First-principles data

[r²SCAN-D4//ωB97X-D3(BJ)] the gas-phase dissociative electron attachment e⁻ + NiCl2(OMe2) → NiCl(OMe2)⁻ (as loosely held pieces) + Cl (remark: not checked against measurements; a ground state's spin is unsure): thermodynamic energy threshold E_thr at 0 K = 3.24 eV
[CCSD(T)//ωB97X-D3(BJ)] reaction HfI₂(g) + e⁻ → HfI⁺(g) + I⁻(g) + e⁻ (remark: not checked against measurements): thermodynamic energy threshold E_thr at 0 K = 7.63 eV
[B2GP-PLYP-D3(BJ)//ωB97X-D3(BJ)] the gas-phase dissociative electron attachment e⁻ + LaCl3(OMe2) → LaCl3⁻ + Me2O (remark: not checked against measurements): thermodynamic energy threshold E_thr at 0 K = -0.16 eV
[B2GP-PLYP-D3(BJ)//ωB97X-D3(BJ)] the gas-phase dissociative electron attachment e⁻ + BMeF → BF + CH3⁻ (remark: not checked against measurements): thermodynamic energy threshold E_thr at 0 K = 2.21 eV
[CCSD(T)//ωB97X-D3(BJ)] appearance of I⁺ from gaseous FeI₃ under electron impact (co-products: FeI₂ + 2 e⁻) (remark: not checked against measurements; a large triples correction; includes a large, rough spin-orbit shift): thermodynamic energy threshold E_thr at 0 K = 11.60 eV
[B2GP-PLYP-D3(BJ)//ωB97X-D3(BJ)] gas-phase ion-pair formation e⁻ + Si(O)MeF → Si(O)Me⁺ + F⁻ + e⁻ (remark: not checked against measurements): thermodynamic energy threshold E_thr at 0 K = 11.12 eV
[B2GP-PLYP-D3(BJ)//ωB97X-D3(BJ)] gas-phase dissociative ionization e⁻ + SiH3(iPr) → SiH2(iPr)⁺ + H + 2 e⁻ (remark: not checked against measurements): thermodynamic energy threshold E_thr at 0 K = 10.78 eV
[ωB97M-V//ωB97X-D3(BJ)] gas-phase dissociative ionization e⁻ + IrMe(CO)2 → IrMe(CO) + CO⁺ + 2 e⁻ (remark: not checked against measurements): thermodynamic energy threshold E_thr at 0 K = 16.18 eV
[r²SCAN-D4//ωB97X-D3(BJ)] gas-phase dissociative electron attachment e⁻ + PhNO2 → Ph + NO2⁻, parent molecule: nitrobenzene (remark: not checked against measurements): thermodynamic energy threshold E_thr at 0 K = 0.93 eV
[r²SCAN-D4//ωB97X-D3(BJ)] the gas-phase dissociative ionization e⁻ + SiH3Br → SiH2Br⁺ + H + 2 e⁻ (remark: not checked against measurements): thermodynamic energy threshold E_thr at 0 K = 11.60 eV
[PBE0-D3(BJ)//ωB97X-D3(BJ)] gas-phase dissociative electron attachment e⁻ + Hf(NH2)(NMe2)2 → Hf(NH2)(NMe2) + NMe2⁻ (remark: not checked against measurements): thermodynamic energy threshold E_thr at 0 K = 3.41 eV
[B2GP-PLYP-D3(BJ)//ωB97X-D3(BJ)] gas-phase dissociative electron attachment e⁻ + GaEt2Cl → GaEt2 + Cl⁻ (remark: not checked against measurements): thermodynamic energy threshold E_thr at 0 K = 1.20 eV
[CCSD(T)//ωB97X-D3(BJ)] WH₂⁺ (rearranged) + F + 2e⁻ channel in the electron ionization of gas-phase WH₂F (remark: not checked against measurements): thermodynamic energy threshold E_thr at 0 K = 13.98 eV
[B2GP-PLYP-D3(BJ)//ωB97X-D3(BJ)] SiCl₂⁻ formation through loss of neutral NH₃ in DEA to gaseous SiCl₂(NH₃) (remark: not checked against measurements): thermodynamic energy threshold E_thr at 0 K = -0.31 eV
[PBE0-D3(BJ)//ωB97X-D3(BJ)] gas-phase dissociative electron attachment e⁻ + iBu → CH3CH(CH)CH3⁻ + H, parent molecule: isobutyl radical (remark: not checked against measurements): thermodynamic energy threshold E_thr at 0 K = 4.01 eV
[B2GP-PLYP-D3(BJ)//ωB97X-D3(BJ)] dissociative (e,2e) ionization of gas-phase Fe(CO)(NO) to NO⁺ and neutral Fe(CO) (remark: not checked against measurements; the double hybrid and the other functionals disagree; a ground state's spin is unsure): thermodynamic energy threshold E_thr at 0 K = 10.85 eV
[ωB97M-V//ωB97X-D3(BJ)] appearance of F⁺ from gaseous SnF(OH)₃ under electron impact (co-products: Sn(OH)₃ + 2 e⁻) (remark: not checked against measurements): thermodynamic energy threshold E_thr at 0 K = 22.23 eV
[r²SCAN-D4//ωB97X-D3(BJ)] gas-phase dissociative electron attachment e⁻ + WO(NMe2) → WO⁻ + NMe2 (remark: not checked against measurements): thermodynamic energy threshold E_thr at 0 K = 2.70 eV
[ωB97M-V//ωB97X-D3(BJ)] gas-phase dissociative ionization e⁻ + MoO2Et → Mo(O)Et⁺ (rearranged) + O + 2 e⁻ (remark: not checked against measurements; unsure, as CCSD(T) disagrees; a ground state's spin is unsure): thermodynamic energy threshold E_thr at 0 K = 13.68 eV
[ωB97M-V//ωB97X-D3(BJ)] gas-phase dissociative ionization e⁻ + SiMe2(OEt)2 → SiMe(OEt)2 + CH3⁺ + 2 e⁻ (remark: not checked against measurements): thermodynamic energy threshold E_thr at 0 K = 13.89 eV
[PBE0-D3(BJ)//ωB97X-D3(BJ)] the gas-phase dissociative electron attachment e⁻ + InMe(dmae) → In(dmae) + CH3⁻, dmae: 2-dimethylaminoethoxo (remark: not checked against measurements): thermodynamic energy threshold E_thr at 0 K = 0.85 eV
[PBE0-D3(BJ)//ωB97X-D3(BJ)] dissociation of an isolated TaO(OH)₃ molecule into Ta(OH)₃ and O⁻ upon capture of a free electron (remark: not checked against measurements): thermodynamic energy threshold E_thr at 0 K = 6.66 eV
[r²SCAN-D4//ωB97X-D3(BJ)] RuH₂(CO)₂⁻ formation through loss of neutral CO in DEA to gaseous RuH₂(CO)₃ (remark: not checked against measurements): thermodynamic energy threshold E_thr at 0 K = 0.19 eV
[B2GP-PLYP-D3(BJ)//ωB97X-D3(BJ)] the gas-phase dissociative electron attachment e⁻ + SnMe3I → SnMe3⁻ + I (remark: not checked against measurements): thermodynamic energy threshold E_thr at 0 K = 1.55 eV
[ωB97M-V//ωB97X-D3(BJ)] appearance of Cl⁺ from gaseous MoO₂ClBr under electron impact (co-products: MoO₂Br + 2 e⁻) (remark: not checked against measurements): thermodynamic energy threshold E_thr at 0 K = 17.09 eV
[B2GP-PLYP-D3(BJ)//ωB97X-D3(BJ)] gas-phase dissociative electron attachment e⁻ + WF5(OiPr) → WF4(OiPr) + F⁻ (remark: not checked against measurements): thermodynamic energy threshold E_thr at 0 K = 1.68 eV
[PBE0-D3(BJ)//ωB97X-D3(BJ)] gas-phase dissociative ionization e⁻ + ZnEtI → ZnEt + I⁺ + 2 e⁻ (remark: not checked against measurements): thermodynamic energy threshold E_thr at 0 K = 13.78 eV
[B2GP-PLYP-D3(BJ)//ωB97X-D3(BJ)] the gas-phase dissociative electron attachment e⁻ + Mo(EtCp)2H2 → Mo(EtCp)2H⁻ + H (remark: not checked against measurements): thermodynamic energy threshold E_thr at 0 K = 2.04 eV
[r²SCAN-D4//ωB97X-D3(BJ)] gas-phase dissociative ionization e⁻ + GaMe2(OPh) → GaMe(OPh) + CH3⁺ + 2 e⁻ (remark: not checked against measurements): thermodynamic energy threshold E_thr at 0 K = 13.11 eV
[r²SCAN-D4//ωB97X-D3(BJ)] gas-phase dissociative ionization e⁻ + Si(nBu)Cl3 → Si(nBu)Cl2⁺ + Cl + 2 e⁻ (remark: not checked against measurements): thermodynamic energy threshold E_thr at 0 K = 11.48 eV
[ωB97M-V//ωB97X-D3(BJ)] gas-phase dissociative electron attachment e⁻ + MoCl5(OMe2) → MoCl4(OMe2) + Cl⁻ (remark: not checked against measurements): thermodynamic energy threshold E_thr at 0 K = -2.00 eV
[CCSD(T)//ωB97X-D3(BJ)] dissociation of an isolated MgBr₂ molecule into MgBr and Br⁻ upon capture of a free electron (remark: not checked against measurements): thermodynamic energy threshold E_thr at 0 K = 0.84 eV